{"formula": "cristobalite-like GeSe₂", "sg": "I-42d", "case": "Bi dopant on a Se site", "xc": "DD-RSH-CAM", "d_min(Bi–Ge), q = -1 [Å]": 2.62, "displacement of Bi from the lattice site in charge state -1 [Å]": 0.47}